First-principles data

COOH adsorbed on the (0001) surface of ruthenium precovered with 1.3 dmbd per nm², 1.59 nm² cell, dmbd: 2,3-dimethylbutadiene; rev-vdW-DF2 (remark: this method missed its lab check on clean surfaces); formation energy taking H2O(g), CH4(g) and H2(g) as reference states 0.79 eV
splitting of chemisorbed AlHI into adsorbed AlH and an iodine adatom on Al-terminated NiAl(100); harmonic transition-state theory on RPBE//rev-vdW-DF2; log10 of the forward rate constant in s⁻¹ at 200 °C 7.6; log10 of the forward rate constant in s⁻¹ at 300 °C 8.4; log10 of the forward rate constant in s⁻¹ at 400 °C 9.0; common logarithm of the rate constant of the back reaction in s⁻¹ per site, at 300 °C and unit coverages 4.6
alpha-aluminum(III) oxide (No. 167), yttrium–magnesium defect pair (Y_Al–Mg_Al), charge 0, spin 1/2, about C1 symmetry, nucleus: Mg with 6 O at 1.90 to 2.30 Å, part of the defect, 2.3 Å from the atom with the most spin; DD-PBE0 on HSE06 geometries (remark: the isotropic part lacks core polarization); ²⁵Mg Fermi contact term a_iso 3.33 MHz; axial component b of the ²⁵Mg hyperfine tensor (A∥ = A_iso + 2b) -0.15 MHz
amorphous Ga-Zn oxide (Ga:Zn = 1:5), O atom (bonded to 4 Zn at 1.94 to 2.23 Å), defect-free, quenched sample 6; LAK on r2SCAN geometries (remark: such values missed their lab check; a learned potential made the glass); ¹⁷O C_Q -1.57 MHz
N_O near the Al2O3/Al0.25Ga0.75N(0001) interface, in a-Al2O3, 1.0 Å from interface 1 with the Ga face (0001) of Al0.25Ga0.75N, bonded to 2 Al and 1 Ga; DFT-HSE06 (remark: one site in one model); integrated spin density in charge state +4 1 μB; N–O bond length, the shortest bond of the N atom, in charge state +4 1.285 Å; intrinsic atomic orbital charge, N atom, q = +4 0.11 e; Hirshfeld spin on the main spin-bearing atom, N, q = +4 0.51 μB
the gas-phase dissociative ionization e⁻ + W(CO)4(py) → W(CO)4 + pyridine⁺ + 2 e⁻, py: pyridine; B2GP-PLYP-D3(BJ)//ωB97X-D3(BJ) (remark: not checked against measurements); thermochemical reaction threshold ΔE(0 K) 11.08 eV
(0001)-oriented beta-Si3N4 with surface concentrations of 6.0 NH2/nm2 and 6.0 NH/nm2, reaction B-N-H* + BCl3 → B-N-BCl2* + HCl (next cycle's ligand exchange; following N-H* + BCl3 → N-BCl2* + HCl and then N-BCl2* + NH3 → N-BCl(NH2)* + HCl and then N-BCl(NH2)* + NH3 → N-B(NH2)2* + HCl; the grafted B is bonded to one NH of the surface), 1.50 nm² surface cell; r2SCAN+rVV10; slab HOMO energy vs. vacuum before reaction -4.30 eV; E_LUMO − E_vac of the slab before reaction -0.56 eV; ε_HOMO of the product slab relative to the vacuum level after removal of any volatile product -4.91 eV; E_LUMO − E_vac of the slab after reaction, with any gaseous byproduct removed -0.98 eV
(110) face of bare tungsten, ordered monolayer of the carboxylic acid C12H24O2 (R-COOH → RCOO* + ½ H2, R = undecyl), 4.72 molecules per square nanometre, with 1 in the computational cell; r2SCAN+rVV10 on rev-vdW-DF2 geometries (remark: this kind of calculation missed its lab check; such changes were mostly too negative; a carboxylate has bent over, and binds through its carbon too); work function shift relative to the uncoated surface -1.21 eV
niobium monophosphide (No. 109), freestanding 0.67 nm (100) film, 4 atomic layers thick, top surface covered by an ordered fluorine overlayer at 2.6 atoms nm⁻², T = 300 K, current ∥ [001]; PBEsol on rescaled r2SCAN geometries (remark: not checked against measurements); ballistic-limit G/W 2.22 G₀/nm; ballistic electrical conductance divided by cross-section area 0.260 ×10¹⁵ S/m²; Sharvin conductance per unit area relative to the bulk value 9.67; conductivity normalised by its bulk value at the same constant τ 7.99; ballistic conductance normalised by that of the bare film for the same transport direction 0.944
monoclinic hafnium(IV) oxide (No. 14), zirconium–calcium defect pair (Zr_Hf–Ca_Hf), charge -1, spin 1/2, about C1 symmetry, nucleus: O with 2 Hf at 2.04 to 2.12 Å, 1 O at 2.13 Å and 1 Ca at 2.36 Å, with the most spin; PBEsol on HSE06 geometries (remark: this charge is never the stable one); ¹⁷O Fermi contact term -28.1 MHz; anisotropic ¹⁷O hyperfine coupling constant b (A∥ = a + 2b) -78.6 MHz; ¹⁷O NQCC -8.10 MHz; atomic spin population (Voronoi partitioning) 0.508 electrons
tungsten vacancy close to the h-BN/ML-WSe2 interface, 3.2 Å deep in single-layer WSe2 (interface 2), Se-coordinated site, CN = 6; HSE06+D3(BJ) (remark: one site in one model; the carrier is trapped on other atoms nearby); integrated spin density in charge state -3 1 μB; shortest distance between Se atoms on opposite sides of the vacancy, charge state -3 3.22 Å; Hirshfeld spin on the main spin-bearing atom, W, q = -3 0.41 μB
unsupported w-AlN(0001) film (P6_3mc, 6 cation layers), (2×2) cell, Cl⁻(ads) on the + face, H⁺(ads) on the − face, 3 of each per 33 Å²; LDA on r2SCAN+rVV10 geometries (remark: not checked against measurements; the bare film is only metastable); reaction energy relative to the bare film per pair of charges added to the surfaces, with uptake of HCl (negative if favorable) -5.176 eV
clean (111) surface of iridium, surface Ir atom (bonded to 9 Ir, and to C and Co of the adsorbate; 0.1 Å above the adsorbate-free surface's top heavy atom; one of 3 alike) beside intact adsorbed dicobalt hexacarbonyl tert-butylacetylene, surface coverage 0.63 nm⁻²; PBEsol ΔSCF on r2SCAN+rVV10 geometries (remark: its lab check passed, but had no case like this; partly dissociated, with a bond stretched by over 18%; at best metastable, as a reacted form is lower); Ir 4f7/2 binding energy (referenced to the Fermi level, calibrated to one measured line) 60.69 eV; ΔBE(Ir 4f7/2) vs. the substrate peak -0.12 eV
P21/c Hf0.5Zr0.5O2, in-plane lattice fixed to the polar phase's (011) plane at 0% biaxial strain, most stable orientation of this phase, one Hf16Zr16O64 special quasirandom structure; r2SCAN+rVV10; mean bond length at O sites 2.144 Å
Si DB backed by three C atoms near the interface of SiO2 with the polar faces of 4H-SiC, interface model 3, 0.6 Å into the 4H-SiC from interface 1, the Si face, (0001), of 4H-SiC against SiO2, total charge 0, reaction: Si• + HF → Si-F + H; RPBE + transition-state theory with a kT/h prefactor (remark: one path at one site in one model; the released atom ends up bonded, not free; not checked against measurements); log10 of the ZPE-corrected forward rate constant in s⁻¹ at 125 °C 1.1; log10 of the ZPE-corrected forward rate constant in s⁻¹ at 400 °C 6.2; decadic logarithm of the ZPVE-corrected rate constant of the reverse reaction in s⁻¹ at 125 °C -27.6; decadic logarithm of the ZPVE-corrected rate constant of the reverse reaction in s⁻¹ at 400 °C -10.8
one C atom replacing Si in the vicinity of the Al2O3/4H-SiC(0001) interface, interface 2: Al2O3 on C-face 4H-SiC(000-1), depth in SiC: 0.6 Å, nearest neighbors of site: 4 C; HISS (remark: one site in one model; includes a wider rearrangement of the stack; the same calculation in HSE06 missed its lab check); spacing of the (q/q−1) and (q+1/q) charge transition levels, U_eff = ε(q/q−1) − ε(q+1/q), at q = +1 0.30 eV; spacing of the (q/q−1) and (q+1/q) charge transition levels, U_eff = ε(q/q−1) − ε(q+1/q), at q = 0 -0.21 eV
in-plane O_Se–O_Se neighbour pair in unsupported monolayer 2H-MoSe2; r2SCAN+rVV10 (remark: a lower bound, as the guest's own compounds aren't counted; not checked against measurements); E^f(q = 0) at the Mo-rich limit, O chemical potential set by gaseous O2 -5.07 eV; E^f(q = 0) at the Se-rich limit, O chemical potential set by gaseous O2 -3.03 eV
aqueous-phase ligand substitution step [Cd(C3H4N2)(H2O)5]²⁺ + C3H4N2 ⇄ [Cd(C3H4N2)2(H2O)4]²⁺ + H2O, ligand, in any protonation state: imidazole; ωB97M-V/C-PCM//B3LYP-D4 with no outer waters (remark: the same calculation in ωB97M-V/SMD missed its lab check); common logarithm of the equilibrium binding constant at 25 °C 5.3
the gas-phase dissociative electron attachment e⁻ + Cr(C6H6)(CO)2 → Cr(C6H6)(CO)⁻ + CO; B2GP-PLYP-D3(BJ)//ωB97X-D3(BJ) (remark: not checked against measurements; a ground state's spin is unsure; spin-contaminated); thermochemical reaction threshold ΔE(0 K) 1.51 eV
gas-phase dissociative electron attachment e⁻ + NbF4(OtBu) → NbF3(OtBu) + F⁻; PBE0-D3(BJ)//ωB97X-D3(BJ) (remark: not checked against measurements); thermochemical reaction threshold ΔE(0 K) 2.07 eV
monoclinic zirconium(IV) oxide (No. 14), barium dopant on a zirconium site, total magnetic moment 1 μB for q = +1 and 0 μB for q = 0; DD-r2SCAN (remark: the same atoms are lower as another defect; such values missed their lab check); effective phonon energy ħΩ in charge state +1, along the +1/0 configuration coordinate 37 meV; relaxation energy in charge state 0, from the equilibrium geometry of charge state +1 1.46 eV; Huang–Rhys factor S for relaxation in charge state 0 from the geometry of charge state +1 33; effective phonon energy ħΩ in charge state 0, along the +1/0 configuration coordinate 40 meV; FWHM at 0 K of the luminescence from electron capture by a centre of charge +1 0.63 eV
h-BN (P63/mmc), N on B's site next to interstitial H, at the measured lattice, charge 0, spin 1/2, about Cs symmetry, nucleus: B with 3 N at 1.45 to 1.48 Å, 2.51 Å from the atom with the most spin, mean of 2 alike; r2SCAN on HSE06 geometries; CQ(¹¹B) 3.44 MHz; atomic spin population (Voronoi partitioning) 0.037 electrons
bare TiSi2 (001) substrate (C54 phase), surface Si atom (bonded to 4 Ti and 2 Si, and to Sn of the adsorbate; level with the adsorbate-free surface's top heavy atom) beside intact adsorbed Sn(NMe2)4, surface coverage 0.64 nm⁻²; r2SCAN on r2SCAN+rVV10 geometries (remark: the thin slab distorts; the surface is metastable, as it has a lower form; partly dissociated, with a bond stretched by over 18%; at best metastable, as a reacted form is lower); Bader charge on Si in the ground state -0.61 e; Bader charge on Si in the core-hole state, including the charge of the hole -1.09 e
the reaction SiF* → F* + Si* on Rh(100); r2SCAN+rVV10//rev-vdW-DF2 (remark: not checked against measurements); energy change of the surface reaction, each species adsorbed on its own 1.39 eV
the reaction Hf(CH3O)(MeCp)2(CH3)* → Hf(CH3O)(MeCp)(CH3)* + (MeCp)* on Si-terminated HfSi(210) (axes b < c < a); rev-vdW-DF2 (remark: this method missed its lab check; DFT didn't follow the whole path); energy barrier for the surface reaction from the adsorbed initial state 0.99 eV; saddle-point energy with respect to the gaseous reactant -0.91 eV
P atom occupying an Ni site in amorphous Ni50Ta50, sample mean, one value per site; DFT-r2SCAN (remark: not checked against measurements; a learned potential made the glass; only 2 sites gave a value; sites were chosen for an easy hop of the host's atom); attractive interaction energy with a neighbouring Ni vacancy (negative if repulsive) 0.23 eV; migration barrier into a neighboring Ni vacancy 1.04 eV
reaction Co(tmeda)Cl2* → Co(CH3N(CH3)CH2CHN(CH3)CH3)Cl2* + H* on Co/Si-terminated CoSi2(110), tmeda: tetramethylethylenediamine; RPBE//rev-vdW-DF2 (remark: a much lower path may exist; further bonds break past the saddle); energy barrier for the surface reaction from the adsorbed initial state 0.77 eV; saddle-point energy with respect to the gaseous reactant 0.71 eV
amorphous gallium-zinc oxide (5:1 Ga:Zn), O atom (bonded to 3 Ga at 1.86 to 1.92 Å) (the higher in coupling of 2 such), defect-free, melt-quenched sample 3; r2SCAN with semicore states (remark: such values missed their lab check; a learned potential made the glass); ¹⁷O C_Q 5.28 MHz
amorphous 3:1:2 indium-gallium-zinc oxide, O atom (of those within 4 Å) whose 1s level changes most at an O vacancy holding one H (charge +1); LAK ΔSCF on r2SCAN geometries (remark: not checked against measurements; a learned potential made the glass; without the cell's charged background, about 0.2 eV higher per unit of positive charge; some sites aren't minima in HSE06; some sites include a lasting rearrangement of the glass); average O 1s chemical shift from the mean oxygen binding energy in the defect-free film (21 sites) 0.01 eV; lowest O 1s core-level shift among 21 sites, relative to the mean O 1s binding energy of the defect-free film -0.86 eV; maximum ΔEB(O 1s) over 21 sites, referenced to the mean for O in the defect-free film 0.75 eV
interstitial H atom near the interface of Al2O3 with In0.5Ga0.5As(110), 0.2 Å into the amorphous Al2O3 from interface 2, the lower (110) face of In0.5Ga0.5As against Al2O3, bonded to 1 As at charge +1, bonded to 1 Al + 1 Ga at charge -1; DFT-r2SCAN (remark: one site in one model; shallow levels aren't counted); charge state stable throughout the band gap of In0.5Ga0.5As 1 e
reaction Al(N(CH3)2)2* → Al(N(CH3)2)* + N(CH3)2* on Al-terminated D023-ZrAl3(110); RPBE//rev-vdW-DF2; energy barrier for the surface reaction from the adsorbed initial state 0.84 eV
aqueous cleavage of the Si-H bond of Si(OSiH3)(SiH3)2-H (a cluster model of silicon's native oxide) by F⁻ with NH4⁺, 3 extra explicit H2O, [preassociated etchant] = 1 M, associative mechanism; LC-ωPBE-D3(BJ)/SMD//B3LYP-D4 (remark: this method missed its lab check); effective activation Gibbs energy at 25 °C (maximum rise above the lowest preceding minimum, reactants included) 79.5 kJ mol⁻¹; log10 of the per-bond transition state theory rate in s⁻¹ at 25 °C with 1 M preformed etchant complex -1.1